First-principles data

r2SCAN gives the HfCo$_4$As$_2$(100) surface [P4$_2$/mnm, tetragonal] (film thickness 3.5 Å) a DOS within ~0.2 eV of E$_F$ of 0.675 states/eV per atom, a spin polarization around the Fermi energy of -51.85 % and a max. atomic spin moment m$_s$ of 1.962 μ_B.
rVV10 predicts that a two-dimensional structure of ZrSnS$_4$ [P2$_1$/m, monoclinic] (1 ML) has a valence band maximum below the vacuum level of 6.78 eV.
r2SCAN+rVV10 predicts that Au substituting for Al in Ti2AlC MAX phase [P63/mmc] (1 in 8) has a DOS within ~0.4 eV of E$_F$ of 0.441 states/eV per atom.
PBEsol gives Nb$_5$Pd$_4$Au [P4/mmm, tetragonal] a formation energy of -0.30 eV atom⁻¹.
r2SCAN+D3(BJ) gives the (110) surface of Ba5Mg [P4/mmm] (12.3 Å film) a γ$_{surf}$ of 0.38 J/m^2.
PET-OMat-S (machine-learned potential) gives strontium thiogallate [I422, tetragonal] a K$_0$ of 35 GPa.
r2SCAN+D3(BJ)-ATM gives V$_\text{Au}^{0}$ (next to 9 Au and 3 In) in Au$_2$Ag$_2$In [R3m, rhombohedral] (35 atoms per supercell, pure elements as reference) an E$_f$ of 0.35 eV.
HSE06 gives Mn$_\text{Co}$ (next to 4 B, 2 Co and 9 Ni) in FeCo$_4$Ni$_3$B$_4$ [Amm2, orthorhombic] (substitution level 1/12) (remark: doubtful: it includes the strain energy of another functional's geometry) a ΔE$_{sub}$ of -0.16 eV.
r2SCAN gives the TaNb$_6$Mo$_2$(100) surface [C2/m, monoclinic] (film thickness 19.5 Å) a ⟨d$_{NN}$⟩ of 2.737 Å, a film thickness (nucleus to nucleus) of 18.00 Å and a shortest interatomic distance of 2.614 Å.
r2SCAN gives the SrCu$_2$Se$_2$(11$\bar{2}$0) surface [P$\bar{3}$m1, trigonal] (film thickness 8.2 Å) a valence band maximum below the vacuum level of 3.74 eV.
r2SCAN gives HgSnBi$_2$ [R$\bar{3}$m, rhombohedral] a DOS within ~0.2 eV of E$_F$ of 0.545 states/eV per atom and an average electron speed at the Fermi level of 10.37 10⁵ m/s.
PBEsol predicts that C substituting for B in ZrCo2BSi [I4mm] (1 in 5) has a ΔE$_{sub}$ of 1.25 eV.